Simulation summary

Compound	Symmetry	System	Functional	Remark	Formation energy [eV]
normal spinel Zn2SnO4	Fd-3m	neutral Zn-on-Sn antisite, 28-atom cell, from the pure elements	DFT-PBE	-	3.1
cubic TiNbCo4	No. 216	neutral antisite Ti on the Co sublattice (Ti_Co), 24 atoms per supercell, pure elements as reference	DFT-PBE	-	0.0
Co3Sn2S2	R-3m	neutral Co vacancy, 28-atom cell, from the pure elements	DFT-PBE	-	0.5
trigonal InGa2P2Sb	No. 156	neutral vacant Sb site (Va_Sb), 24 atoms per supercell, pure elements as reference	DFT-PBEsol	-	0.3
GaAl3O6	Cm	neutral O vacancy (site 2 of 6), 30-atom cell, from the pure elements	DFT-PBE	-	6.5
SnSiO4	Cmmm	neutral Sn vacancy, 24-atom cell, from the pure elements	SevenNet-l3i5 (machine-learned potential)	-	8.2
trigonal VTaNbC3	No. 156	neutral antisite vanadium on the Nb sublattice, 24 atoms per supercell, pure elements as reference	PET-OMat-S (machine-learned potential)	-	0.3
hexagonal Ta2Nb3N5	No. 187	neutral vacant Nb site (Va_Nb) (site 1 of 2), 40 atoms per supercell, pure elements as reference	DFT-PBE	doubtful: it includes the strain energy of another functional's geometry	3.4